Calculated properties

Q: What does optB88-vdW give for a sheet of GeSSe (remark: doubtful)?
A: The ionization potential (IP) is 6.24 eV.

Q: What does revPBE give for a two-dimensional crystal of germanium(II) sulfide (GeS)?
A: The ionization potential (IP) is 4.35 eV.

Task: estimate the r2SCAN+SOC result for a two-dimensional crystal of thorium tritelluride (ThTe₃).
Answer: ionization potential (IP) 5.64 eV

Q: What does PBEsol give for a two-dimensional crystal of PbMgO₂?
A: The ionization potential (IP) is 4.54 eV.

Task: estimate the HSE06 result for a two-dimensional crystal of In₂SbBr (remark: doubtful).
Answer: ionization potential (IP) 4.93 eV

Task: estimate the PBEsol result for a two-dimensional crystal of cadmium dibromide (CdBr₂).
Answer: ionization potential (IP) 7.18 eV

Task: estimate the PBE0@PBE result for a sheet of Ga2SeS.
Answer: ionization potential (IP) 6.31 eV

Q: What does PBE give for a two-dimensional crystal of In₂Ga₂SSe₃ (+2.4% biaxial strain in its plane) (remark: doubtful)?
A: The ionization potential (IP) is 5.98 eV.

Task: estimate the LDA result for a sheet of MgCdCl4.
Answer: ionization potential (IP) 8.21 eV

Q: What does optB88-vdW give for a sheet of SnPtS2Se2?
A: The ionization potential (IP) is 5.74 eV.

Task: estimate the LDA result for a sheet of WMoO6 (remark: doubtful).
Answer: ionization potential (IP) 8.25 eV

Q: What does SCAN give for a two-dimensional crystal of tungsten(IV) telluride (WTe₂) (+3% uniaxial strain along a shortest lattice vector)?
A: The ionization potential (IP) is 4.87 eV.

Task: estimate the PBE0@PBE result for a two-dimensional crystal of In₃Al₂GaSe₆ (remark: doubtful).
Answer: ionization potential (IP) 6.96 eV

Q: What does PBEsol give for a sheet of Al2SeS (on the lattice of Ga2SeS)?
A: The ionization potential (IP) is 6.03 eV.

Task: estimate the PBE result for a two-dimensional crystal of HfSSe.
Answer: ionization potential (IP) 5.81 eV

Task: estimate the PBEsol result for a two-dimensional crystal of diantimony trisulfide (Sb₂S₃) (+0.5% biaxial strain in its plane).
Answer: ionization potential (IP) 5.83 eV

Task: estimate the PW91 result for a two-dimensional crystal of Zn₂NBr (remark: doubtful).
Answer: ionization potential (IP) 4.32 eV

Q: What does LAK give for a sheet of Ba3SnO4 (+1% uniaxial strain along a shortest lattice vector) (remark: doubtful)?
A: The ionization potential (IP) is 3.71 eV.

Q: What does PBE give for a two-dimensional crystal of ordered BiBr₁.₅I₁.₅ (+4.8% uniaxial strain in its plane, at right angles to a shortest lattice vector) (remark: doubtful)?
A: The ionization potential (IP) is 6.78 eV.

Q: What does PBE give for a sheet of ZrSnO4?
A: The ionization potential (IP) is 7.95 eV.

Q: What does r2SCAN give for a sheet of PtPdS4 (-1.5% biaxial strain in its plane)?
A: The ionization potential (IP) is 6.60 eV.

Q: What does HSE06@PBE give for a sheet of WSe2?
A: The ionization potential (IP) is 5.24 eV.

Task: estimate the HSE06 result for a two-dimensional crystal of ordered HgCl₀.₅Br₁.₅.
Answer: ionization potential (IP) 8.09 eV

Task: estimate the WC result for a sheet of GeSe.
Answer: ionization potential (IP) 4.31 eV